Si2H6* → SiH3SiH2* + H*, Ni/Si-terminated NiSi(111), 1.3 iPr-amd nm⁻² precoverage, 1.54 nm² cell, iPr-amd: N,N'-diisopropylacetamidinate | harmonic transition-state theory on rev-vdW-DF2 (remark: this method missed its lab check on clean surfaces' barriers; the layer rearranges into a higher form than its reference, and a lower one may exist; the barrier may be far too high, as the top wasn't joined to the reactant; any barrier to entering the layer is left out; no saddle, as the path falls straight to the products) | base-10 logarithm of the reaction probability per incident gas molecule at 300 °C, if not blocked by the layer -1.4
reaction Ru(cymene)(chd)* → Ru(chd)* + cymene* on Ru(10-15) precovered with 5.9 NH per nm², 1.69 nm² cell, chd: 1,3-cyclohexadiene, cymene: p-cymene | harmonic transition-state theory on optB88-vdW//rev-vdW-DF2 (remark: the same calculation in rev-vdW-DF2 missed its lab check on clean surfaces' barriers; the barrier may be far too high, as the path may not begin at the reactant's lowest pose; the layer rearranges into a higher form than its reference, and a lower one may exist; the search may have missed a lower arrangement of the layer; may be too fast, as any rise to the separated fragments isn't counted) | base-10 logarithm of the reaction probability per incident gas molecule at 300 °C, if not blocked by the layer 0.0
SiH3N(CH3)2* splitting into N(CH3)2* and SiH3* on the (111) facet of C54-TiSi2, Si-terminated, with 17.6 Ti per nm² preadsorbed, A = 1.36 nm² | harmonic transition-state theory on r²SCAN+rVV10//rev-vdW-DF2 (remark: the same calculation in rev-vdW-DF2 missed its lab check on clean surfaces' barriers; the program warned about an electronic state; may be too fast, as any rise to the separated fragments isn't counted) | log₁₀ of the surface reaction probability per collision from the gas phase at 300 °C 0.0
the reaction HCHO* → CH2* + O* on Ir(111) precovered with 7.8 Cl per nm², 1.03 nm² cell | harmonic transition-state theory on optB88-vdW//rev-vdW-DF2 (remark: the same calculation in rev-vdW-DF2 missed its lab check on clean surfaces' barriers; the barrier may be too high, as the path starts above the reactants' lowest state; the search may have missed a lower arrangement of the layer; a lower path, on which other bonds change too, may exist) | base-10 logarithm of the reaction probability per incident gas molecule at 300 °C, if not blocked by the layer -20.6